Simulation summary

DFT (r2SCAN) run on monoclinic V2TiC3 (No. 12) finished: unscreened plasma frequency ωp from the r²SCAN functional = 4.55 eV, r2SCAN resistivity of a square wire of width 8 nm at 300 K = 45.4 μΩ cm, ρph(77 K) from Ziman's formula with r2SCAN = 3.28 μΩ cm, Drude scattering time τ at 300 K = 6.08 fs, temperature coefficient of resistivity (TCR) due to electron-phonon scattering at 300 K, calculated with r2SCAN = 0.443 % per K, ratio of the largest to the smallest principal resistivity calculated with r2SCAN = 1.34
DFT-PBEsol run on Heusler InPd2Sc finished: magnetic moment per atom = 0.00 μB/atom
HSE06, on the structure from r²SCAN+rVV10, of the electrons alone, at long wavelengths run on β-SnSe (Cmcm) finished: Δn (HSE06) = 1.323, n_HSE06 = 4.508 [measured: SnSe (Pnma): refractive index = 3.8 (at 589 nm)]
r²SCAN, of the electrons alone, at long wavelengths run on Na2In2GeSe6 (Cc) finished: optical anisotropy Δn = 0.204, refractive index (RI) = 2.299
DFT (r2SCAN) run on trigonal ScSrIO6 (No. 163) finished: density = 4.53 g/cc, ΔE vs. competing phases = -46 meV/atom, E_coh = 4.77 eV per atom
hybrid DFT (HSE06) run on tetragonal Hf2Ba3O7 (No. 139), temperature: 300 finished: largest principal value of the lattice thermal conductivity tensor at 300 K (HSE06, phonon BTE) = 4.16 W/m-K, orientation-averaged phonon thermal conductivity at 300 K excluding phonon-isotope scattering (BTE with the HSE06 hybrid functional) = 3.52 W/m-K, 4-phonon scattering normalised by total scattering for heat-transporting modes at 300 K (phonon Boltzmann equation, HSE06 hybrid DFT) = 19.8 %, Λ50 at 300 K (phonon BTE, HSE06) = 9.5 nm, κ_lat (a axis, 300 K, HSE06 BTE) = 4.16 W/m-K, κL along b at 300 K (BTE, HSE06) = 4.16 W/m-K
r²SCAN+rVV10 run on hexagonal ZnBe3Ta2(20-21) surface (No. 194) finished: surface energy = 2.92 J m-2
DFT (r2SCAN) run on orthorhombic Ir2Ho2Si(1 1 2) surface (No. 71) finished: surface energy = 1.41 J m-2
hybrid DFT (HSE06) run on monoclinic Fe3Li2F8 (No. 12) finished: formation energy per atom = -2.67 eV per atom
DFT (r2SCAN) run on Na2Mg2O3 (P21/c) finished: modulus of rigidity (G) = 41 GPa, elastic modulus (E) = 105 GPa
PBEsol-1/2 run on tetragonal Cd2Cs3F7 (No. 139) finished: direct–fundamental bandgap difference ΔEg (PBEsol-1/2) = 0.45 eV
DD-RSH-CAM run on orthorhombic calcium scandium oxide (No. 62) finished: calculated smallest vertical gap relative to the band gap Eg, both from DD-RSH-CAM = 0.00 eV
HSEsol, of the electrons alone, at long wavelengths run on cubic ordered Mg0.75Hg0.25Te (No. 215) finished: optical anisotropy Δn = 0.000, refractive index (RI) = 2.479
r²SCAN+U run on monoclinic Ca2GeV2O8 (No. 12) (remark: the magnetic order is undecided) finished: magnetic moment per atom = 0.15 μB/atom
Boltzmann equation in r²SCAN run on trigonal GaGeO3 (No. 162) finished: off-diagonal fraction κOD/κL at 300 K (BTE, r2SCAN) = 1.58 %, lattice thermal conductivity anisotropy κ_max/κ_min at 300 K (r2SCAN) = 1.49, lattice thermal conductivity along the least conductive direction at 300 K (r2SCAN) = 20.13 W/m-K, mean relative phonon linewidth at 300 K (r2SCAN) = 1.3 %, average lattice thermal conductivity at 300 K from the Boltzmann transport equation with r2SCAN = 26.73 W/m-K
r²SCAN+U run on orthorhombic Ni11NbO20B4 (No. 26) (remark: the magnetic order is undecided) finished: magnetic moment per atom = 0.03 μB/atom
HSE06+D3 run on As2Te2S (R-3m) finished: formation energy per atom = -0.04 eV per atom
anisotropic Eliashberg theory in r²SCAN run on orthorhombic In3Mg2Y (No. 47), spin-orbit: if heavy finished: anisotropic Eliashberg Tc with the r2SCAN functional (incl. SOC correction, if any) = 1.6 K
DFT (r2SCAN) run on SmNi2Ge2 (I4/mmm) finished: incompressibility = 126 GPa
r²SCAN+rVV10, with independent particles run on tetragonal Sc5SiTe4 (No. 87) finished: film k at 193 nm = 1.83, index of refraction of the film at 193 nm = 1.85
r²SCAN+rVV10 run on triclinic Na2H4Te2O7(0 1 0) surface (No. 2) finished: surface energy = 0.38 J m-2
DFT (LDA) run on orthorhombic AlSiP3 (No. 62) finished: reflectance at a wavelength of 58.4 nm from time-dependent density functional theory = 10.6 %, reflectance at a wavelength of 30.4 nm from time-dependent density functional theory = 0.25 %, TDDFT absorption depth at 58.4 nm = 40.8 nm, TDDFT absorption depth at 30.4 nm = 260.2 nm
DFT (r2SCAN) run on tetragonal Al5CuPdBa (No. 99) finished: incompressibility = 75 GPa
r²SCAN0 run on orthorhombic magnesium orthogermanate (No. 36) finished: static relative permittivity = 16.6